First-principles data

1. Co-Pt-Cu-Al compound CoPtCuAl₅ in P4mm: HSE12s density of electronic states g(E) within roughly 0.2 eV on either side of the Fermi level 0.260 states/eV per atom, spin polarization near EF 0.95 %, largest local spin magnetic moment μ_spin 1.567 μB
2. Sc-Zr-Rh compound Sc₅ZrRh₆ in Cmmm, (010) surface plane, 13.5 Å thick: PET-OMAD-S (machine-learned potential) surface formation energy 1.55 J m-2
3. BiSbSc₂ (010) in Pbcm, 10.8 Å thick: v2-sregTM E_vac − EF 4.69 eV
4. indium gallium antimonide (InGa₄Sb₅) in Imm2: r²SCAN (remark: doubtful: the gap is so narrow that the bands may be inverted) effective mass of electrons 0.02 m_e
5. AtTl (001) in Fm3̄m, 14.0 Å thick: HISS E_vac − E_CBM 3.01 eV
6. VRu3 in P63/mmc, (0001) surface, 4.2 Å film: r²SCAN density of electronic states g(E) within roughly 0.2 eV on either side of the Fermi level 1.237 states/eV per atom
7. TlMnSbI6 in P312, neutral Li interstitial, 27-atom cell: WC total spin magnetic moment of the cell 14.05 μB, largest local spin magnetic moment μ_spin 4.210 μB
8. Al₂GaPSb₂ (100) in Imm2, 8.4 Å thick: r²SCAN+SOC (remark: doubtful: it includes the strain energy of another functional's geometry) surface formation energy 0.64 J m-2